hybrid DFT (HSE06) gives Ge6N6NiZn (space group Fm-3m) a CBM effective mass of 0.45 mₑ.